When AuGeF6 (space group P-1, #2) is calculated with r²SCAN+rVV10, the magnetic moment per atom is 0.00 μ_B/atom.

We ran HSE on SrGdSi4N7 (space group P63mc, #186) and found that its calculated direct gap E_g^dir is 4.17 eV.